Calculated properties

Within r2SCAN meta-GGA, GaCrSiO5 (P-1) is found to have a density of 4.75 g/cm³, an energy above competing phases of 24 meV/atom and a cohesive energy of 5.67 eV/atom.

Within r2SCAN meta-GGA, Sr₃InN₃ (No. 176) (elements: metals) is found to have an energy of the cheapest swap of two unlike atoms of 3.03 eV.